Calculated properties

formula, space group, functional, electronic permittivity by r2SCAN, lab value
ordered Sn0.5Si0.5O2, I4_1/amd, r2SCAN, 3.59, -
MgAl2Se4 (magnesium aluminum selenide), I-42m, r2SCAN, 5.01, -
Cs3Al3OSe4S, P2_1/c, r2SCAN, 3.53, -
rhombohedral BaTiO3, -, r2SCAN, 5.23, BaTiO3 (P4mm): electronic permittivity 5.4